DFT results

rev-vdW-DF2 gives the Si-terminated tetragonal MoSi<sub>2</sub>(112) surface with one Si atom at 0.5 Å depth replaced by H (H sits at the side of the vacancy, whose formation is included) (remark: this method missed its lab check on pure metals) a substitutional energy of H in place of Si (H from ½ H<sub>2</sub> gas, Si to bulk Si) of 0.82 eV and a segregation energy relative to the equivalent site 4.4 Å below the surface (negative if this site is favored) of -1.55 eV.
r2SCAN predicts that a defect pair of B on a lattice site and Pt on a lattice site (B<sub>Si</sub>–Pt<sub>Si</sub>) in diamond cubic Si (Fd-3m, No. 227) (net spin 1 μB at charge 0 and 0 μB at charge -1) has a ΔQ (0/-1) of 1.17 amu^½ Å and a maximum atomic displacement between charge states 0 and -1 of 0.06 angstrom.
r2SCAN+rVV10 with HSE06 band edges gives Be on Sb's site in orthorhombic Sb2Se3 (Pnma) (on the 4c site with 6 Se neighbours at a mean 2.95 Å) (remark: this method missed its lab check) a maximum stable charge state, q<sub>max</sub> of 1 e and a q<sub>min</sub> (lowest stable charge state) of -1 e.
HSE06 ΔSCF on r2SCAN+rVV10 geometries gives an O atom (bonded to Mo, and to Si of the surface) of intact adsorbed MoO2Cl2 on clean p(2×2)-reconstructed Si<sub>0.5</sub>Ge<sub>0.5</sub>(100) surface with asymmetric dimers (coverage 0.82 per nm²) (remark: its lab check passed, but had no case like this; one random arrangement of the alloy; at best metastable, as a reacted form is lower; less sure, as electrons probably drifted into a level that the hole pulls down) a BE(O 1s) relative to E<sub>vac</sub> of the surface prior to adsorption (single-line experimental calibration) of 536.01 eV.